DFT results

With r²SCAN, we obtain for an In atom (bonded to 6 O; 3.64 Å from the defect) at interstitial H (charge -1; as H on metal; nearest metals Zn at 1.7 Å, In at 1.9 Å, Zn at 3.0 Å, Ga at 3.3 Å and Ga at 3.5 Å) in low-density a-InGaZnO4 model with ρ = 5.53 g·cm⁻³ (remark: such values missed their lab check, which had only other elements; a learned potential made the glass; usually not the lowest form at this charge) a quadrupole coupling C_Q of ¹¹⁵In of 242 MHz and a field-gradient asymmetry η of 0.46.